With mBEEF, we obtain for a neutral Th-site vacancy (VTh) in cubic Os2 Th1 in Fd-3m (Os-rich limit, 24-atom supercell) a formation energy of 2.56 eV.

With r2SCAN-L, we obtain for a substitutional Si impurity at the Ga site (SiGa) in triclinic ordered In$_{0.5}$Ga$_{0.5}$BAs$_2$ in P1 (on 1 of 4 sublattice sites) a theoretical gap between filled and empty levels of 0.000 eV.

Calculations on the (100) surface of UAsTe in P4/nmm (10.2 Å film) with PET-OMat-S (machine-learned potential) yield a surface energy of 0.86 J/m².

Calculations on Zn substituting for Hg (next to 1 S and 3 Se) in Hg3SSe2 in Cm (1 in 18) with DFT-HSE06 yield a theoretical gap between filled and empty levels of 0.178 eV.

With HSE06+D3(BJ), we obtain for a free-standing 2D crystal of trigonal Pd1 Pt1 S1 Te3 in P3m1 (number of layers: 2) (remark: doubtful: the average over energy may be far from the value at the Fermi level itself, and can even change the other way) a density of states within about 0.2 eV of the Fermi level of 0.351 states/eV per atom.

Calculations on a neutral Zr-on-La antisite (ZrLa) in tetragonal Ge1 La1 Zr1 in P4/nmm (vs. pure elements, 24 atoms/cell) with SCAN+rVV10 (remark: doubtful: it includes the strain energy of another functional's geometry) yield a formation energy of 0.64 eV.

With WC, we obtain for a neutral S-site vacancy (VS) in shandite-type Co$_3$Sn$_2$S$_2$ (simulation box of 28 atoms) a density of states within about 0.4 eV of the Fermi level of 0.693 states/eV per atom, a spin polarisation near the Fermi level of 0.10 %, a net spin moment of the cell of 3.92 μB and a largest spin moment on one atom of 0.776 μB.

Calculations on rhombohedral diyttrium triselenide (Y$_2$Se$_3$) in R-3c with DFT-r2SCAN yield a volume of 28.9 Å³ per atom.

Calculations on a substitutional Ba impurity at the Cs site (BaCs) in double perovskite Cs$_2$NaCeCl$_6$ (on 1 of 8 sublattice sites) with r2SCAN0 yield a theoretical gap between filled and empty levels of 0.714 eV, a net spin moment of the cell of 5 μB and a largest spin moment on one atom of 1.062 μB.

With DFT-HSE06, we obtain for the (110) surface of AgCu6 in Immm (8.4 Å film) a density of states within about 0.2 eV of the Fermi level of 0.235 states/eV per atom.

With PBEsol+DMFT, we obtain for the (11-20) surface plane of trigonal O6 Pd1 Pt1 Sr1 in P312 (slab thickness = 10.4 Å) a largest lasting moment of a d shell in the paramagnet of 0.057 μB and a largest instantaneous moment of a d shell of 1.161 μB.

Calculations on a neutral Mo-on-W antisite (MoW) (next to 6 Nb and 2 W) in rhombohedral Mo2 Nb3 W3 in R-3m (simulation box of 32 atoms) with DFT-r2SCAN yield a density of states within about 0.4 eV of the Fermi level of 0.535 states/eV per atom.

With LAK, we obtain for orthorhombic ordered CaPb$_2$Te$_{1.5}$Se$_{1.5}$ in Pmmm a formation energy of -1.01 eV per atom.

Calculations on the (001) surface plane of orthorhombic Cu1 Pd8 Si2 in Immm (slab thickness = 17.1 Å) with TASK yield a density of states within about 0.2 eV of the Fermi level of 0.352 states/eV per atom.

With DFT-PBEsol, we obtain for a neutral Pd-site vacancy (VPd) in cubic Ba2 O6 Pd1 Y1 in Fm-3m (simulation box of 40 atoms) a density of states within about 0.4 eV of the Fermi level of 0.911 states/eV per atom.

With DFT-PBEsol, we obtain for the (110) surface of In2V2O7 in C2/m (5.1 Å film) a magnetic moment of 0.00 μB per atom.